Calculated properties

## 2H-tungsten diselenide, substitutional Au impurity at the W site (Au_W)
r²SCAN+rVV10 results
dNN(Au–Se) at q = +1: 2.47 angstrom
magnitude of the Au displacement from its lattice site for defect charge +1: 0.55 angstrom